formula, space group, system, theory, remark, average volume per atom [Å³ per atom]
TaMo2, Fmmm, +1.5% biaxial strain in the (001) plane, MACE-MPA-0 (machine-learned potential), -, 16.7
TiTaCo2Si2, #31, +1% uniaxial strain along [001], MACE-MPA-0 (machine-learned potential), -, 13.3
Fe6PtNi, #123, -, SevenNet-0 (machine-learned potential), doubtful: it relaxed to a cell whose proportions differ from the given one's by over 8%, 12.3
ZrTa2C3, #15, -, PBE, -, 11.7